r2SCAN run on MgPtAl2 in Cmcm finished: volume per atom = 17.1 Å³/atom
r2SCAN+rVV10 run on MgCdZn2Se4 in I-4 finished: bulk modulus B = 59 GPa
the study of adsorption in HSE06+D4 (starting from r2SCAN+rVV10's structures) run on Ba2MgP2 in Cmc21, (130) surface plane finished: H* adsorption energy ΔE_ads (hybrid DFT, HSE06+D4) = 0.40 eV
r2SCAN run on ScFeGe in P-62m finished: density = 5.87 g/cm3, energy above the convex hull of competing phases = 23 meV atom⁻¹, cohesive energy (E_coh) = 4.76 eV/atom, total DOS at the Fermi energy = 0.24 per eV per atom
r2SCAN run on Ni2Te3O8 in C2/c, (100) surface plane finished: surface formation energy = 0.52 J/m²
r2SCAN+rVV10 run on Sc5N4 in R-3m finished: net magnetization = 0.00 μB per atom
r2SCAN run on La27Pt17Sn in P1 finished: volume per atom = 28.3 Å³/atom
r2SCAN run on IrS2 in Pnma finished: net magnetization = 0.00 μB per atom
r2SCAN run on Ta3V7Si6 in P-62m, (10-10) surface plane finished: work function = 4.83 eV
PBEsol run on Fe5Pd7 in P4/mmm finished: maximum magnetic moment on an individual atom = 3.23 μ_B, magnetisation μ0M = 1.24 T, spin polarization ratio at the Fermi energy (absolute value) = 58 %, energetic preference for ferromagnetism over the lowest-lying alternative ordering = 37 meV per magnetic atom
r2SCAN run on SrZn2Sb2 in P-3m1 finished: net magnetization = 0.00 μB per atom
HSE06 run on indium monoxide (InO) in Pbca finished: calculated minimum direct band gap = 1.67 eV, density = 5.47 g/cm3
r2SCAN run on Ta4C5 in I4/m, (001) surface plane finished: surface formation energy = 1.56 J/m²
r2SCAN run on Ca5Zn3 in I4/mcm (remark: the magnetic order is undecided) finished: maximum magnetic moment on an individual atom = 0.19 μ_B, magnetisation μ0M = 0.02 T, energetic preference for ferromagnetism over the lowest-lying alternative ordering = -4 meV per magnetic atom
r2SCAN+rVV10 run on Lu4GeSe3 in I4/mmm finished: bulk modulus B = 88 GPa
r2SCAN+rVV10 run on Sc2GaAs in Cmcm, (111) surface plane finished: work function = 4.07 eV
HSE06, as a correction to r2SCAN run on orthorhombic BVO, (010) surface plane finished: E_vac − EC (HSE06) = 4.38 eV, IP_HSE06 = 8.29 eV
HSE06+D3 run on CrW7S16 in P-6m2 finished: maximum magnetic moment on an individual atom = 1.52 μ_B, magnetisation μ0M = 0.00 T
r2SCAN run on WGe2 in I4/mmm, (001) surface (remark: on (001), C next to Ge, O to Ge and W) finished: Ea(CO2* dissociation, r2SCAN) = 1.39 eV, dissociative adsorption barrier of gas-phase CO2 (r2SCAN) = 1.322 eV, DFT-r2SCAN energy of side-by-side CO2 dissociation products = 1.06 eV, r2SCAN TS energy for CO2 dissociation relative to the gas-phase molecule and clean surface = 1.32 eV
r2SCAN (on a learned potential's structures, which DFT didn't relax again where its forces were small, with any size correction from that potential's own relaxations) run on Ca2V3O8 in C2/m finished: migration energy for vacancy-mediated O diffusion along the most favorable pathway = 0.36 eV
r2SCAN run on B2 CoGa in Pm-3m finished: current spin polarisation (positive for majority spin) = 0.00 %, minimum plasma energy ħω_p over all directions = 4.61 eV, max. eigenvalue of the ωp tensor = 4.61 eV, resistivity–MFP product = 13.4 10⁻¹⁶ Ω m², ρλ along the best axis = 13.4 10⁻¹⁶ Ω m², ρλ along the worst axis = 13.4 10⁻¹⁶ Ω m²
r2SCAN run on Hf2CuSi2 in C2/m, (31-1) surface finished: surface formation energy = 1.97 J/m²
HSE06 run on zircon-type calcium chromate finished: calculated bandgap = 3.70 eV
r2SCAN+rVV10 run on Y3GaO6 in Cmc21 finished: density = 5.45 g/cm3, energy above the convex hull of competing phases = 0 meV atom⁻¹, cohesive energy (E_coh) = 6.80 eV/atom